Simulation summary

low-density amorphous InGaZnO4 (4.75 g/cm³), In atom (bonded to 5 O; 3.73 Å from the defect) at an O vacancy holding one H (charge -1; as H on metal; the missing O was bonded to 2 In, 1 Ga and 1 Zn; nearest metals Zn at 2.1 Å, Ga at 2.2 Å, In at 2.6 Å, Ga at 3.2 Å and In at 3.2 Å) / LAK on r²SCAN geometries (remark: such values missed their lab check, which had only other elements; a learned potential made the glass; it may ionize in a larger cell; metals trap two of the electrons, and in HSE06 such forms are almost never as stable as charge +1; includes a lasting rearrangement of the glass) / C_Q(¹¹⁵In): 178 MHz